DFT results

At the r2SCAN level, TiPd3 [I4/mmm] shows a resistivity at 300 K of a square wire 8 nm wide in r2SCAN of 28.6 μΩ cm.

At the a learned potential, Reuss's bound at 300 K, on a structure that the potential relaxed and DFT didn't level, Mg4Ir7Sb6 [Im-3m] shows a Reuss bulk modulus at 300 K by a learned potential of 151.3 GPa.

At the r2SCAN level, TiSi [Cmcm] shows a density of 4.28 g/cm³, an energy above competing phases of -40 meV/atom, a cohesive energy of 5.47 eV/atom and a states at Fermi level of 0.31 per eV per atom. Measurements on TiSi (orthorhombic, Pnma) find a density of 4.34 g/cm³ (printed as specific gravity).

According to HSE06, RbTaB6O12 [R-3] has a calculated band gap of 6.54 eV.

According to r2SCAN, PtGeS [P213] has a calculated band gap of 1.21 eV.

According to PBEsol, ordered Hf0.5Ti0.5N [I41/amd] has a logarithmic mean energy of the phonons that couple of 26.5 meV, a London penetration depth without defects of 36 nm, a coherence length without defects of 48 nm, a spread of the superconducting gap over the Fermi surface of 38 % and a product of λ and the phonons' mean square energy of 1075 meV².

According to HSE06, demicheleite-(Cl) (BiSCl) has a calculated least direct gap of 2.53 eV. When it is measured, the band gap is 1.89 eV (SbSI type).

According to r2SCAN, YAl [Cmcm] has a formation energy of -0.47 eV/atom.